When the band of the twist of CH2 bonded to C and N (3 modes per cell) at the reacting site after the step Si-H* + Hf(NEtMe)4 → Si-Hf(NEtMe)3* + HNEtMe on H–Si(100)(2×1) with one Si–H bond per dimer atom (supercell cross-section 1.2 nm²) is calculated with GGA-PBEsol (remark: not checked against measurements; the product may have lower forms; rough, from few k-points), the infrared intensity (per cell, summed over both in-plane directions) is 32 km/mol.
We ran r²SCAN+rVV10 on the band of the rock of NH2 bonded to Al (the 3rd highest in wavenumber of 3 such; 2 modes per cell) on AlN(0001) with 0.75 ML NH<sub>2</sub> and 0.25 ML NH<sub>3</sub> on the top-layer Al atoms (supercell cross-section 1.0 nm²) (remark: not checked against measurements; the slab has an unscreened polarization field) and found that its infrared intensity (per cell, field normal to the surface) is 0.3 km/mol.
We ran GGA-PBEsol on the band of the antisymmetric Si-O stretch of O bonded to C and Si (mixed with the skeletal bend at Si bonded to C and three O; one mode per cell) at the reacting site after the step O-H* + Si(nPr)(OMe)3 → O-Si(nPr)(OMe)2* + MeOH on α-cristobalite SiO2(101) with 4.9 single silanols per nm² (1.6 nm² cell) (remark: not checked against measurements; the product may have lower forms) and found that its infrared intensity (per cell, field normal to the surface) is 7.1 km/mol.
We ran GGA-PBEsol on the band of the antisymmetric N-C stretch of CH3 bonded to N (mixed with the rock of CH3 bonded to N; one mode per cell) at the reacting site after the step N-H* + HfCp(NMe2)3 → N-Hf(C5H5)(NMe2)2* + HNMe2 on β-Si<sub>3</sub>N<sub>4</sub>(0001) functionalized with NH<sub>2</sub> at 6.0/nm² and NH at 6.0/nm² (supercell cross-section 1.5 nm²) (remark: not checked against measurements; the product may have lower forms) and found that its infrared intensity (per cell, field normal to the surface) is 22 km/mol.
We ran GGA-PBEsol on the band of the O-H stretch of OH bonded to two Al (the higher in wavenumber of 2 such; 3 modes per cell) at the reacting site before the step O-H* + SiMe3Cl → O-SiMe3* + HCl on hydroxylated α-Al2O3(0001), with 15.3 bridging OH per nm² (1.4 nm² cell) (remark: not checked against measurements; rough, from few k-points) and found that its infrared intensity (per cell, summed over both in-plane directions) is 14 km/mol.